Simulation summary

[LDA] AlGaP₂(100) surface in P-4m2, 5.8 Å thick film: E_vac − E_CBM = 5.37 eV
[rev-vdW-DF2] Fe₂Re₂HfMg in Pm (remark: doubtful: it includes the strain energy of another functional's geometry): formation enthalpy = -0.12 eV/atom
[r2SCAN] CuTe in Fm-3m, (110) surface, 7.6 Å film: theoretical Eg = 0.00 eV
[HSE06] HfS₂, atomically thin sheet: E_vac − E_CBM = 4.88 eV
[PBEsol] ThY₃ in Pm-3m: N(E) within ~0.4 eV of EF = 1.423 states/eV per atom, isotropic shear modulus μ (Hill approximation) = 25.79 GPa, VRH Young's modulus = 65.00 GPa, largest normal-mode wavenumber at the simulation cell's Brillouin-zone center = 135.6 1/cm, enthalpy of mixing ΔH_mix with respect to pure Fm-3m thorium and Fm-3m yttrium = 29.88 meV atom⁻¹, vL (polycrystal) = 3.427 km/s
[PBEsol] TiZrHf₂O₈ in Pmm2 (remark: doubtful: it includes the strain energy of another functional's geometry): formation enthalpy = -3.25 eV/atom
[r2SCAN] BiSnSbTe₄ in C2/m, atomically thin sheet, layer count 2: ionization potential = 4.89 eV
[r2SCAN] diamond cubic Si(001) surface in Fd-3m, 4.1 Å thick hydrogen-passivated film: surface formation energy with respect to the bulk and H₂ molecules = 0.514 J/m²
[PBE] Au₂Mn in I4/mmm: N(E) within ~0.2 eV of EF = 0.314 states/eV per atom, mean magnitude of the group velocity on the Fermi surface = 8.146 10⁵ m/s, spin polarization near EF = -1.04 %, largest atomic spin magnetic moment = 3.867 Bohr magnetons [experiment: ordered moment = 3 μB (CaC2 type, for Mn)]
[r2SCAN] ZnCuAgPt(110) surface in Pmm2, 4.5 Å thick film: theoretical Eg = 0.00 eV
[rev-vdW-DF2] In₃AlSe₄, atomically thin sheet: ionization potential = 5.52 eV
[PBE0@PBE] HfSnO₄(110) surface in I4₁md, 4.8 Å thick film: E_vac − E_CBM = 4.57 eV
[PBE] t-ZrO₂(100) surface, 3.6 Å thick film: average nearest-neighbour interatomic distance = 1.995 Å, film thickness t from the outermost nuclear positions = 1.892 Å, separation of the closest pair of atoms = 1.995 Å
[HSE06] Ge₂BiSbTe₅(010) surface in Cm, 9.1 Å thick film (remark: doubtful): theoretical minimum direct band gap = 0.499 eV
[rev-vdW-DF2] AlCr₃O₄Cl₄ in Amm2, atomically thin sheet, layer count 2: cleaving energy = 0.23 J/m²
[PET-OMat-S (machine-learned potential)] ZrSiC₂ in R3m (remark: doubtful: the cell is unstable against strain in DFT): isotropic shear modulus μ (Hill approximation) = 54.06 GPa, VRH Young's modulus = 145.1 GPa, elastic stiffness constant C11 = 262.9 GPa, elastic stiffness constant C12 = 81.47 GPa, elastic stiffness constant C13 = 90.27 GPa, elastic stiffness constant C33 = 335.4 GPa